We ran r²SCAN+rVV10 on bis(1-dimethylamino-2-propoxo)nickel adsorbed on bare Cu(111) (coverage 0.67 per nm², intact) (remark: partly dissociated, with a bond stretched by over 18%) and found that its shortest bond from adsorbate Ni to surface Cu is 2.41 angstrom, its shortest bond from adsorbate N to surface Cu is 2.27 angstrom, its shortest bond from adsorbate O to surface Cu is 1.97 angstrom, its largest adsorption-induced change in Ni-N bond length is 1.887 angstrom, its largest adsorption-induced change in Ni-O bond length is 0.062 angstrom and its largest adsorption-induced change in C-O bond length is 0.026 angstrom.
When the reaction (Cp)* → cyclo[CCHCHCHCH]* + H* on Si-terminated ZrSi2(021) (axes c < a < b) is calculated with harmonic transition-state theory on r²SCAN+rVV10//rev-vdW-DF2 (remark: the same calculation in rev-vdW-DF2 missed its lab check on barriers), the log10(k_1/s⁻¹), forward step, T = 200 °C is 2.5, the log10(k_1/s⁻¹), forward step, T = 300 °C is 4.4, the log10(k_1/s⁻¹), forward step, T = 400 °C is 5.7 and the log10 of the site-normalized backward rate constant in s⁻¹ at unit coverages, 300 °C is -0.3.
When the gas-phase reaction Bi(NCO)3 → Bi(NCO)2 + NCO is calculated with ωB97M(2)//PBE0-D3(BJ) (remark: not checked against measurements), the bond dissociation enthalpy, ΔH_298 is 300.5 kJ/mol.
We ran r²SCAN ΔSCF on an O atom (neighbours In at 2.11 Å (which has 6 O), In at 2.12 Å (6 O), In at 2.14 Å (5 O), In at 2.32 Å (6 O); 3.54 Å from the defect) at an O vacancy (charge +2; the missing O was bonded to 3 In; nearest metals In at 1.9 Å, In at 2.2 Å, In at 2.6 Å, In at 3.5 Å and In at 3.7 Å) in amorphous multicomponent oxide with In, Ga and Zn cations in a mole ratio of 10:1:1 (remark: not checked against measurements; a learned potential made the glass; the structure isn't a minimum in HSE06; includes a lasting rearrangement of the glass; without the cell's charged background, about 0.2 eV higher per unit of positive charge) and found that its O 1s core-level binding energy shift relative to the O average in the defect-free film is 0.41 eV.
When a W_Ga center in GaN (net spin 0 μB at charge +3 and 1 μB at charge +2) is calculated with HISS, the total mass-weighted distortion ΔQ (+3/+2) is 1.46 amu^½ Å and the maximum atomic displacement between charge states +3 and +2 is 0.08 angstrom.
We ran ωB97M-V//ωB97X-D3(BJ) on the gas-phase dissociative ionization e⁻ + SiH2(OMe) → SiH(OMe)⁺ + H + 2 e⁻ (remark: not checked against measurements) and found that its thermodynamic threshold (T = 0 K) is 10.60 eV.
We ran r²SCAN ΔSCF on r²SCAN+rVV10 geometries on an O atom (bonded to P and 2 In of the surface) of reacted O3 (split into 3 × O (on In and P)) on clean InP(110) (coverage 0.68 per nm²) (remark: its lab check passed, but had no case like this; other products may be lower) and found that its BE(O 1s) relative to E_vac of the surface prior to adsorption (single-line experimental calibration) is 535.73 eV.
When a Co_Si center in zinc-blende Si₀.₅Ge₀.₅ (an ordered alloy, net spin 1 μB at charge 0 and 2 μB at charge -1) is calculated with DD-r²SCAN (remark: may be a broken-symmetry spin state; the carrier changes its orbital on the way; from an extrapolated curve; such barriers missed their lab check, and real ones can be far lower), the classical electron capture barrier at charge 0 from the configuration coordinate diagram is 1.63 eV.
We ran r²SCAN with semicore states on an O atom (bonded to 1 Ga and 3 Zn at 1.89 to 2.20 Å) in a-InGaZnO₄ at a low density of 5.53 g/cm³ (defect-free, quenched sample 3) (remark: such values missed their lab check; a learned potential made the glass) and found that its nuclear quadrupole coupling constant C_Q of ¹⁷O is -1.75 MHz.
We ran HSE06 on Te on Si's site next to a vacancy of Si in diamond cubic Si (space group Fd-3m) (charge +1, spin 1/2, about Cs symmetry, nucleus: Te with 3 Si at 2.59 to 2.60 Å, part of the defect, 3.74 Å from the atom with the most spin) (remark: the isotropic part lacks core polarization; in a test radical the isotropic part was over 25% off the all-electron value) and found that its principal ¹²⁵Te hyperfine value (smallest in size) is -114 MHz, its principal ¹²⁵Te hyperfine value (middle in size) is -131 MHz and its principal ¹²⁵Te hyperfine value (largest in size) is -139 MHz.
When one Ne atom in organosilicate glass (SiCOH) with two methyl groups to three Si (modelled as Si27C18O45H54) (at one cell's bottleneck, centred 1.65 Å from the nearest atom of the undisturbed glass, closest contact Ne to H 2.28 Å) is calculated with PBE0-D3(BJ) on r²SCAN+rVV10 geometries (remark: not checked against measurements; the glass is a bond-switching model; the top is approximate, as no saddle converged), the overall permeation barrier along the optimal minimum-energy path (MEP) through the glass, referenced to the isolated gas species is 0.07 eV and the diffusion energy barrier ΔE_diff (top of the easiest pathway through the glass, with the lowest-energy site as zero) is 0.16 eV.
We ran HISS on a P_b-type Si dangling bond (•Si≡Si3) near the interface between Si(001) and nitrided SiO₂ (1.4 Å into the Si from interface 1) (remark: one site in one model; shallow levels aren't counted) and found that its equilibrium charge state at E_F = E_VBM of Si is 1 e and its stable charge state with the Fermi level at the conduction band minimum of Si is -1 e.
We ran rev-vdW-DF2//r²SCAN+rVV10 on the reaction Hf(CH3COO)4* + 4 H* (on O) → Hf vacancy holding 4 H + Hf(CH3COO)4(g) at a top Hf atom (originally bonded to 6 O) on m-HfO₂(1̄11), clean surface (1.31 nm² cell) (remark: not checked against measurements; a state may be metastable; crowded by its periodic images; the last uptake includes an O atom's return to its site) and found that its ΔE_des of the etch product is 4.81 eV.
We ran r2SCAN on the I2 stacking fault on (0001) in a random wurtzite Ga0.75In0.25N alloy (without segregation) and found that its fault-normal expansion is 0.016 angstrom.
We ran DD-RSH-CAM on a Mg_W center in 2H-WSe₂ (space group P6₃/mmc) and found that its ZPL position for hole capture by a center of charge -2 is 1.10 eV, its lattice relaxation energy for hole capture by the -2 charge state is 0.03 eV, its luminescence band maximum for radiative capture of a hole by the defect with charge -2 is 1.07 eV and its full width at half maximum of the emission band at 300 K for hole capture at charge -2 is 0.09 eV.
When wurtzite Al₀.₇₅Sc₀.₂₅N doped with 16.7% Y on the cation sites ((0001) film at +3% biaxial strain, one quasi-random Al28Sc12Y8N48 cell, lowest unconstrained path found for polarization reversal in 48 formula units) is calculated with r²SCAN+rVV10, the transition-state volume per cation is 24.93 Å³, the transition-state c/a ratio is 1.400 and the calculated band gap E_g (at the transition state) is 2.6 eV.
When a two-atom system of uncharged Fe and Kr in free space (lowest electronic state found, relative to the separate atoms) is calculated with scalar-relativistic CCSD(T) (remark: not checked against measurements), the interatomic potential energy U(r) at r = 0.8 Å is 301.9 eV, the interatomic potential energy U(r) at r = 0.9 Å is 181.0 eV, the interatomic potential energy U(r) at r = 1 Å is 114.0 eV, the interatomic potential energy U(r) at r = 1.1 Å is 73.07 eV, the interatomic potential energy U(r) at r = 1.2 Å is 48.01 eV and the interatomic potential energy U(r) at r = 1.3 Å is 31.91 eV.
When inverse perovskite Sc₃InC (r2SCAN structure) is calculated with r²SCAN + spin-orbit coupling + Boltzmann transport with a constant mean free path (remark: the same calculation in r2SCAN missed its lab check; its Fermi surface is small, so slight doping could change this greatly), the weak-field ordinary Hall coefficient at 295 K is -157 ×10⁻¹⁰ m³/C.
We ran LDA on P42/nmc-phase ZrO₂ whose cation sites are 12.5% Gd and whose O sites are 3.12% vacant, the vacancies compensating the dopant (clamped to the polar phase's (111) plane at -2% biaxial strain, in its own lowest orientation, one quasi-random Zr28Gd4O62 cell) (remark: not checked against measurements) and found that its minimum pseudocubic lattice parameter is 5.067 angstrom, its intermediate pseudocubic lattice constant is 5.079 angstrom and its largest pseudocubic lattice parameter is 5.087 angstrom.
We ran optB88-vdW//rev-vdW-DF2 on CCHCHCO_ads on rhodium (211) (remark: the same calculation in rev-vdW-DF2 missed its lab check) and found that its formation energy w.r.t. CH₄(g) + H₂O(g) + H₂(g) is 4.07 eV.
When the gas-phase dissociation Ru(allyl)Cl(CO)3 → RuCl(CO)3 + allyl is calculated with B2GP-PLYP-D3(BJ)//ωB97X-D3(BJ) (remark: not checked against measurements), the ΔE_diss(0 K) is 2.90 eV.
When Si at the Σ3 (111)[11̄0] STGB of Mo (bcc) (1.45 solute atoms per nm²) is calculated with r2SCAN (remark: this method missed its lab check), the segregation energy at the most stable site, relative to the most stable site in bulk Mo (negative = bound) is -0.96 eV.
When the gas-phase reaction WCl5 + Si(OOH)(OSiH3)3 → W(OOSi(OSiH3)3)Cl4 + HCl (second reactant: a molecular model of a hydroperoxide; surface modeled: silica) is calculated with ωB97X-D3(BJ), the r(W–Cl) of the reacting bond in the first reactant is 2.30 angstrom, the W–Cl Mayer bond order in the first reactant (reacting bond) is 1.10, the q_Hirshfeld(W) in the first reactant is 0.51 e, the H–O interatomic distance for the bond undergoing reaction in the second reactant is 0.97 angstrom and the second-reactant Mayer bond order for the H–O bond that undergoes reaction is 0.96.
We ran r2SCAN on c-In₂O₃ and found that its maximum phonon frequency (160-site supercell, no LO-TO splitting) is 628 1/cm.
We ran PBE0-D3(BJ) on gaseous CH2C(OH)CHCO and found that its C–H distance is 1.08 angstrom, its r_min(C–C) is 1.320 angstrom, its max. C-C bond length is 1.45 angstrom, its minimum C-O distance is 1.150 angstrom, its max. C-O bond length is 1.36 angstrom and its O–H distance is 0.96 angstrom.
We ran CCSD(T)//ωB97X-D3(BJ) on the gas-phase dissociative electron attachment e⁻ + CuHCl → CuCl⁻ + H (remark: not checked against measurements) and found that its thermodynamic threshold (T = 0 K) is 0.05 eV.
We ran BEEF-vdW on rescaled rev-vdW-DF2 geometries on a layer of atomic H on the Al/Ni-terminated NiAl(110) surface (10.0 H atoms/nm²) (remark: the same calculation in rev-vdW-DF2 missed its lab check on pure metals) and found that its mean adsorption energy per H atom (H taken from gaseous ½ H2, negative if exothermic) is -0.08 eV.
When an Al atom (bonded to 5 O at 1.81 to 2.02 Å; 3.9 Å into the amorphous Al2O3 from the electrode's outer plane) in a stack of amorphous Al2O3 between Pt(111) electrodes is calculated with PBEsol ΔSCF on r²SCAN geometries (remark: atoms' shifts narrowly missed their lab check; one small model of the interface; the shift's zero is unsure by a few tenths of an eV; the frozen core made Al's shifts 12% off in test molecules), the Al 2p binding energy shift relative to the average in amorphous Al₂O₃ at 3 to 5.5 Å from the metal is 0.25 eV, the initial-state contribution to the Al 2p core-level shift relative to the mean line in the amorphous Al₂O₃ at 3 to 5.5 Å from the metal is 0.15 eV and the final-state part of the Al 2p CLS (vs. a-Al₂O₃ mean, 3–5.5 Å from the metal) is 0.10 eV.
When Mo(CO)6 adsorbed on a full inhibitor layer of CF3COOH (bound by CF3COOH + NH2* → C2O2F3* + NH3; 3.4 per nm²), less one molecule per cell, on amorphous Si3N4 with 4.3 NH2 and 4.3 NH per nm² (1.16 nm² cell, gas at 10 Pa) is calculated with transition-state theory on optB88-vdW//r²SCAN+rVV10 (remark: not checked against measurements; one patch of a glass that a learned potential made; the slab has a lower form; with estimated vibrations), the log10(equilibrium coverage) of the molecularly adsorbed species at 250 °C, as a fraction of sites and with reactions neglected is -5.2.
When a-Co₈₀Si₂₀ (melt-quenched, begun with parallel moments, atoms at rest) is calculated with PBEsol + Kubo-Greenwood (remark: this method missed its lab check on glasses; a learned potential made the glass), the residual resistivity of one spin channel alone (spin parallel to the starting moments) is 140 μΩ cm and the residual resistivity of one spin channel alone (spin antiparallel to the starting moments) is 270 μΩ cm.
When AlH₂(CF₃)⁻(g) → AlH(CF₃)⁻(g) + H(g) is calculated with ωB97M-V//ωB97X-D3(BJ) (remark: not checked against measurements), the dissociation energy at 0 K is 2.64 eV.
We ran r²SCAN+rVV10//rev-vdW-DF2 on SiI3OH adsorbed on Si-terminated tetragonal WSi2(112) (remark: the same calculation in rev-vdW-DF2 missed its lab check) and found that its surface binding energy of the adsorbate, E_b (negative if bound) is -0.89 eV and its E_form using H₂O, SiH₄, HI and H₂ gases as references is -3.85 eV.